| crystal | space group | case | theory | electronic DOS in a window of about ±0.4 eV centered on the Fermi energy [states/eV per atom] |
|---|---|---|---|---|
| Pd<sub>5</sub>Al<sub>2</sub> | #2 | neutral Pd-site vacancy (13-fold site), 28-atom host supercell | vdW-DF3-opt1 | 0.401 |
| niobium monosulfide (NbS) | #156 | - | rev-vdW-DF2 | 0.596 |